Computed values

formula & method & remark & result \\
\hline
dissociative electron capture by gaseous OsOCl$_3$ to give OsOCl$_2$ + Cl⁻ & r2SCAN-D4//ωB97X-D3(BJ) & not checked against measurements & reaction threshold energy from thermochemistry at 0 K -0.69 eV \\
CH$_3$CCH$_3$(ads) on CoSi(100) with Co/Si termination & RPBE//rev-vdW-DF2 & the same calculation in rev-vdW-DF2 missed its lab check & energy of formation from CH$_4$(g) and H$_2$(g) 2.97 eV \\